Calculated properties

Within MACE-MPA-0+D3(BJ) (machine-learned potential), monoclinic ordered Sn0.5Si0.5O2 in C2, No. 5 (remark: without LO-TO splitting) is found to have a maximum zone-center phonon frequency (no LO-TO splitting) of 1121 cm^-1. 4H-SiC in P63mc (+3.6% shear strain between [11-20] and [1-100]) was studied in SevenNet-0+D3(BJ) (machine-learned potential), where its E_strain equals 5.033 meV/atom and its σ_shear equals 4.375 GPa. tetragonal FeRu3PtNi3 in P-4m2, No. 115 was studied in PET-OMat-S (machine-learned potential), where its bulk modulus equals 214 GPa. Within B3LYP, orthorhombic In3PAsSb in Imm2, No. 44 (remark: doubtful: the run may have ended in a false, metastable or unconverged electronic or spin state) is found to have a computed electronic band gap of 0.30 eV.